{"compound": "Cs2TlAlCl6", "space_group": "Fm-3m", "system": "at the lattice parameters of Cs2TlRhCl6", "method": "PET-OMAD-S+D3(BJ) (machine-learned potential)", "bulk modulus K [GPa]": 34}